1. Ca<sub>3</sub>Fe<sub>4</sub>Si<sub>4</sub> [I-43m]: DFT (r2SCAN) ρ 3.85 g/cm^3
2. Bi<sub>14</sub>O<sub>16</sub>(SeO<sub>4</sub>)<sub>5</sub> [C2]: DFT (r2SCAN) ρ 7.91 g/cm^3